DFT results

compound  system  theory  remark  quadrupole coupling C_Q of ¹⁷O [MHz]
underdense amorphous InGaZnO$_{4}$ of density 5.24 g/cm³  O atom (bonded to 2 In and 2 Zn; 3.37 Å from the defect) at an O vacancy holding two H (charge +2; as one H on metal and a hydroxyl; the missing O was bonded to 1 In, 1 Ga and 1 Zn; nearest metals Ga at 1.6 Å, Zn at 2.0 Å, Zn at 3.0 Å, In at 3.0 Å and In at 3.6 Å)  HSE06 on r2SCAN geometries  such values missed their lab check; a learned potential made the glass  -3.34